MgHf2P3 in P-3m1 | r2SCAN | unscreened plasma energy of free electrons 4.05 eV | least unscreened plasma energy over polarisations 2.44 eV | lowest plasmon 18.86 eV | sunlight absorbed by an opaque piece 56 % | daylight through a 10 nm film 40 % | width of hyperbolic range 0.06 eV
CaAuZn<sub>3</sub> in I4mm, No. 107 | r2SCAN | formation energy -0.41 eV per atom
ordered TlBr<sub>0.8</sub>Cl<sub>0.2</sub> in Immm, No. 71 | r2SCAN+rVV10 | energy above hull 36 meV/atom | cohesive energy 2.87 eV/atom | density 6.50 g/cm³ | formation energy with spin-orbit coupling -0.885 eV/atom
Ru<sub>2</sub>PdGa<sub>3</sub> in P4/mmm, No. 123 | r2SCAN | wavelength (dip in reflectance) 700 nm | reflectance (dip in reflectance) 37 %
VWSn in I4/mmm, No. 139 | r2SCAN | volume 18.0 Å³ per atom
Pa<sub>2</sub>OsSi<sub>2</sub> in Immm, No. 71 | r2SCAN | plasma frequency 3.82 eV | rms Fermi velocity 3.13 ×10⁵ m/s | resistivity times mean free path 11.9 ×10⁻¹⁶ Ω m² | lowest plasma frequency 2.91 eV | highest plasma frequency 4.83 eV | resistivity times mean free path along best axis 8.04 ×10⁻¹⁶ Ω m²
C15 HoPt<sub>2</sub> | r2SCAN | shear modulus 81.8 GPa | Young's modulus 214 GPa | Poisson ratio 0.31 | density 16.7 g/cm³ | hydrostatic bulk modulus 184 GPa | universal anisotropy index 0.30
C9H8CuN4O3 in P-1 | r2SCAN+rVV10 | elastic constant (C44) 15.6 GPa | elastic constant (C55) 7.9 GPa | elastic constant (C66) 9.1 GPa | elastic constant (C14) 0.9 GPa | elastic constant (C15) 0.7 GPa | elastic constant (C16) 1.0 GPa